1. monoclinic SrHfSiO5 (#15), conduction-band electrons: r2SCAN + spin-orbit coupling thermopower S with 1e+18 carriers/cm³ at 900 K -646 μV K⁻¹, thermopower S with 1e+19 carriers/cm³ at 900 K -449 μV K⁻¹, thermopower S with 1e+20 carriers/cm³ at 900 K -260 μV K⁻¹, thermopower S with 1e+21 carriers/cm³ at 900 K -117 μV K⁻¹